Simulation summary

At the DFT (PBEsol) level, Mo2Co2PtNi (No. 123) shows a mean atomic volume of 12.8 A^3/atom.